Computed values

| formula | space group | method | remark | highest zone-center phonon [cm-1] |
|---|---|---|---|---|
| Zr2ZnN | Cmcm, no. 63 | PET-MAD-S 1.6 (machine-learned potential) | without LO-TO splitting | 535 |